- tetragonal Sr₂Ni₄GaGe₃ [No. 115]: DFT (r2SCAN) V/N 17.3 Å3/atom
- BiCdS2Br [C2/m]: DFT (r2SCAN) bulk modulus K 39 GPa